Mg3HfTi2N6 (space group C2/m), (010) surface, 9.2 Å film
functional: PBEsol
E_surf: 2.43 J/m2

Ca₃SiO₄Br₂ (space group P1̄, No. 2), (1 1 0) surface plane, 8.8 Å film
functional: r²SCAN
E_surf: 0.71 J/m2